First-principles data

| Compound | System | Functional | Remark | Result |
|---|---|---|---|---|
| antipolar orthorhombic ZrO2 (space group Pbca) in which aluminum and silicon substitute for 6.25% and 3.12% of the cations, respectively, and 1.56% of the oxygen sites are left empty to compensate | stress-free, one quasi-random Zr29Al2SiO63 cell | r2SCAN | not checked against measurements; the polar phase is strongly distorted | total energy difference with respect to the polar Pca2_1 polymorph 20.0 meV per formula unit |
| bare Ge(100) in the p(2×2) buckled-dimer reconstruction | C atom (bonded to H, 2 C and Co; one of 5 alike) of intact adsorbed CoCp(CO)2, coverage 0.78 per nm² | r²SCAN on r²SCAN+rVV10 geometries | - | Bader atomic charge q(C) in the electronic ground state -0.12 e; range (max − min) of C 1s shifts over like atoms in the initial-state approximation 0.20 eV |
| gaseous Ge(hmds)(OH) | name: (bis(trimethylsilyl)amido)(hydroxo)germanium | ωB97M-V//ωB97X-D3(BJ) | - | cation energy change on optimisation from the neutral molecule's geometry -0.71 eV |
| GaN | S–Sn defect pair (S_N–Sn_Ga), net spin 0 μB at charge +2 and 1 μB at charge +1, in a metastable form at charge +2 | DD-r²SCAN | the pair isn't bound at some charges | generalized coordinate change ΔQ, charge states +2/+1 3.26 amu^½ Å; largest shift in atomic position between the relaxed +2 and +1 charge states 0.25 angstrom |
| a 3-atom W cluster on α-cristobalite SiO2(101) with 4.9 Si-H per nm² | lowest heaped or upright form | r²SCAN+rVV10 | - | r_min(W-W) within the cluster 2.22 angstrom; nearest-neighbor distance to a surface H atom 2.14 angstrom; net Bader charge of the cluster 0.10 e; net spin magnetisation of the cluster by Hirshfeld partitioning 0.1 μ_B; adhesion energy from a single-point free-cluster reference at the supported geometry (positive if bound) 0.81 eV |
| bare GaAs(110) | surface Ga atom (bonded to 3 As, and to S of the adsorbate; 0.2 Å below the adsorbate-free surface's top heavy atom) beside the adsorbed product of the step H2S → SH* + H* (H2S dissociates at a bond to H), coverage 0.74 per nm² | r²SCAN+rVV10 | the product may have lower forms | d_min(Ga–As) 2.43 angstrom; maximum bond distance r_max(Ga–As) 2.55 angstrom; Ga–S(ads) bond length 2.23 angstrom |
| hydroxylated anatase TiO2(001) at a terminal OH coverage of 4.7 nm⁻² | N atom (bonded to H, N and C) of intact adsorbed benzotriazole, coverage 0.78 per nm² | PBEsol ΔSCF on r²SCAN+rVV10 geometries | its lab check passed, but had no case like this; the real surface's full reconstruction is left out | EB(N 1s) (adsorbate-free surface E_vac = 0, calibrated to one experimental line) 406.75 eV |
| Si(100)-(2×1) with 0.5 ML NH2 and 0.5 ML H (one of each on every dimer, NH2 all on one side of the row) | band of the antisymmetric deformation of CH3 bonded to N (mixed with the antisymmetric deformation of CH3 bonded to C; 6 modes per cell) at the reacting site after the step N-H* + Hf(NEtMe)4 → N-Hf(NEtMe)3* + HNEtMe, 1.2 nm² cell | r²SCAN+rVV10 | the product may have lower forms | harmonic freq. (intensity-weighted avg.) 1480 1/cm; harmonic wavenumber after deuteration (H → D) 1061 1/cm |